Computed values

crystal, symmetry, system, functional, remark, result
ordered Mg0.875Cd0.125O, #166, -, r2SCAN, -, volume 10 Å³ per atom
Al7NiRh2Ru4, #12, -, SOGGA, doubtful: it includes the strain energy of another functional's geometry, energy of formation -0.8 eV per atom
Ag2CoY3, #123, -, PBEsol, -, volume 21 Å³ per atom
NbTaAl2O8, #2, -, r2SCAN, -, energy of formation -3.2 eV per atom
neptunium(IV) bromide (NpBr4), #141, +0.75% (100) biaxial strain, optB86b-vdW+U+SOC, -, "largest spin moment on one atom 2.238 μB; largest orbital moment on one atom, in size 0.127 μB"
Al3Cu8CoTi4, #123, "(001) in-plane biaxial strain of +1.6%, no out-of-plane cell relaxation", HSE06, "doubtful: the cells may be in different spin or electronic states, so their differences needn't come from the stated change", net moment 0.4 μB per atom
Pd3PtGe4, #6, -, SevenNet-l3i5 (machine-learned potential), without LO-TO splitting, top optical phonon 206 cm⁻¹
Sn3Mn13, #221, -, PET-OMat-S (machine-learned potential), -, shear modulus (Hill average) 73.67 GPa; Young's modulus (Hill average) 162.9 GPa; elastic constant C11 126.0 GPa; elastic constant C12 40.39 GPa; elastic constant C44 106.0 GPa; Poisson's ratio (Hill average) 0.106
W3S2Se4, P3m1, -, rev-vdW-DF2, -, calculated band gap 0.7 eV
copper(II) metasilicate (CuSiO3), #51, -2.4% (001) biaxial strain, AM05+SOC, not the ground state, net moment 0.2 μB per atom
Hf2NbS3Te3, P3m1, -, EV93, -, density of states within about 0.2 eV of the Fermi level 0.503 states/eV per atom
Nb2SSeTe2, #156, -, SCAN+rVV10, -, density of states within about 0.4 eV of the Fermi level 0.728 states/eV per atom